Simulation summary

| Formula | Space group | Case | lab value | Theory | Remark | Result |
|---|---|---|---|---|---|---|
| HfTi3O8 | Cmmm | - | - | PBE | - | average high-frequency dielectric constant 6.982 |
| Tl2O | R-3m | free-standing 2D crystal, 1 monolayer | - | LDA (VWN) | - | harmonic mean of the directional hole effective masses 0.238 m_0 |
| δ′-Ti2N | - | (110)-oriented surface, 5.8 Å thick | - | PBEsol | - | DOS within ~0.2 eV of E_F 0.973 states/eV per atom |
| Hg2OI | C2/c | free-standing 2D crystal, 1 monolayer | - | PBE+D3(BJ) | doubtful: the cell's symmetry or starting geometry may have kept it from a lower structure | average nearest-neighbor distance 2.358 Å; geometric thickness (center to center of the outermost atoms) 0.273 Å |
| Cu | Fm-3m | (001) surface, 7.1 Å film | work function 4.59 eV (fcc, single crystal, (001) face) | PBE | - | electron work function 4.5 eV |
| VMoN2 | P-3m1 | (10-10)-oriented surface, 9.6 Å thick | - | LDA | doubtful: it includes the strain energy of another functional's geometry | surface energy per unit area 2.7 J/m2 |
| SrTiGeO5 | P21/c | neutral Sr monovacancy, 32-atom supercell | - | RPBE | - | largest single-site spin moment (m_max) 0.602 μ_B |
| CdZn2SSe2 | Cm | (010) surface, 6.1 Å film | - | LDA | - | conduction band minimum below the vacuum level 4.3 eV |
| A15 Nb3Ga | - | neutral Ga monovacancy, 32-site supercell, μ_Nb at the Nb-rich limit | - | PBE | - | formation energy E_f 3.0 eV |
| InGa5P6 | P3m1 | neutral antisite In on the P sublattice (site 5 of 6), 36-atom supercell | - | PBE | - | mean radial displacement of the defect's first coordination shell (positive outward) 0.197 Å; maximum displacement of a host atom from its unrelaxed position 0.229 Å |
| Si3C | P-4m2 | Ga incorporated on the Si sublattice (next to 4 Si), (001)-oriented, in-plane biaxial strain of +1.2%, 1 of 24 sites doped | - | rev-vdW-DF2 | - | DOS within ~0.4 eV of E_F 0.164 states/eV per atom |
| Ag | - | (0001) film, about 12 Å thick, with Al for the outermost Ag | - | PBEsol | - | theoretical band gap 0.0 eV |
| L12 TiPd3 | Pm-3m | neutral O interstitial, 32-atom cell, Ti-rich | - | PBEsol | - | formation energy E_f -0.7 eV |
| TiMoTe4 | P-6m2 | under +1.5% of biaxial strain in the (0001) plane | - | rev-vdW-DF2 | - | a-axis length 3.691 Å; c-axis length 13.61 Å |
| LiGaO2 | P41212 | (001)-oriented surface, 4.8 Å thick | - | SevenNet-l3i5 (machine-learned potential) | - | surface energy per unit area 1.3 J/m2 |
| RhCo | P-6m2 | (11-20) surface, 4.0 Å film | - | RPBE | - | net magnetization 1.5 μB/atom |